Simulation summary

We ran DFT-r2SCAN on a sheet of H2ZnO2 (biaxial strain ε∥ = +2%) and found that its lowest Γ-point phonon frequency excluding acoustic modes (imaginary reported as negative) is 220.4 cm⁻¹.
We ran MACE-MPA-0 (machine-learned potential) on CdAu2Ru2Ge in #187 and found that its lowest Γ-point phonon frequency excluding acoustic modes (imaginary reported as negative) is -84.62 cm⁻¹.
When Ga4TeSe3 in #156 (uniaxial strain ∥ [11-20]: +2.4%) is calculated with PBE+D3(BJ), the lowest Γ-point phonon frequency excluding acoustic modes (imaginary reported as negative) is 18.08 cm⁻¹.
We ran MACE-MPA-0 (machine-learned potential) on LaScAl2O6 in Imm2 and found that its lowest Γ-point phonon frequency excluding acoustic modes (imaginary reported as negative) is -117.0 cm⁻¹.
When Sn2Si3 in Cm (+2% biaxial strain in the (001) plane, other dimensions held) is calculated with DFT-PBEsol, the lowest Γ-point phonon frequency excluding acoustic modes (imaginary reported as negative) is 61.40 cm⁻¹.
We ran MACE-MPA-0+D3(BJ) (machine-learned potential) on GaSc5N6 in #187 and found that its lowest Γ-point phonon frequency excluding acoustic modes (imaginary reported as negative) is 118.5 cm⁻¹.
When TaSiC2 in #186 is calculated with MACE-MPA-0 (machine-learned potential), the lowest Γ-point phonon frequency excluding acoustic modes (imaginary reported as negative) is 57.48 cm⁻¹.
We ran DFT-PBEsol on Ga2S3 in R-3c and found that its lowest Γ-point phonon frequency excluding acoustic modes (imaginary reported as negative) is 72.43 cm⁻¹.
We ran PET-OMat-S (machine-learned potential) on InSb-I (+3% isotropic strain within the (001) plane) and found that its lowest Γ-point phonon frequency excluding acoustic modes (imaginary reported as negative) is 154.5 cm⁻¹.
When Al4PN3 in P-43m (on the lattice of Ga4PN3) is calculated with DFT-PBE, the lowest Γ-point phonon frequency excluding acoustic modes (imaginary reported as negative) is 235.4 cm⁻¹.
We ran GFN1-xTB (tight binding) on 3C-SiC in F-43m (+1.5% biaxial strain in the (001) plane, other dimensions held) and found that its lowest Γ-point phonon frequency excluding acoustic modes (imaginary reported as negative) is 654.7 cm⁻¹.
When Ti3HfO8 in #115 is calculated with DFT-PBE (remark: doubtful), the lowest Γ-point phonon frequency excluding acoustic modes (imaginary reported as negative) is -99.19 cm⁻¹.